Calculated properties

monoclinic Zn2Ag2Sr3 [C2/m, no. 12] by DFT-r2SCAN → single-crystal elastic constant C44 13.5 GPa, single-crystal elastic constant C55 14.5 GPa, single-crystal elastic constant C66 11.1 GPa, single-crystal elastic constant C15 0.9 GPa, single-crystal elastic constant C25 1.2 GPa, single-crystal elastic constant C35 5.9 GPa
monoclinic In5AgTe8 [C2, no. 5] by r2SCAN+rVV10 → single-crystal elastic constant C44 20.2 GPa, single-crystal elastic constant C55 8.7 GPa, single-crystal elastic constant C66 20.7 GPa, single-crystal elastic constant C15 0.1 GPa, single-crystal elastic constant C25 0.1 GPa, single-crystal elastic constant C35 -0.2 GPa
monoclinic Nb3Se5Cl7 [P2_1/m, no. 11] by r2SCAN+rVV10 → single-crystal elastic constant C44 18.8 GPa, single-crystal elastic constant C55 11.6 GPa, single-crystal elastic constant C66 12.9 GPa, single-crystal elastic constant C15 0.4 GPa, single-crystal elastic constant C25 4.5 GPa, single-crystal elastic constant C35 5.6 GPa
orthorhombic IrY2B6 [Pbam, no. 55] by DFT-r2SCAN → single-crystal elastic constant C44 158 GPa, single-crystal elastic constant C55 159 GPa, single-crystal elastic constant C66 201 GPa